InTe2 in P-3m1, +1% biaxial strain in the (001) plane; PW91; volume 31.8 Å³/atom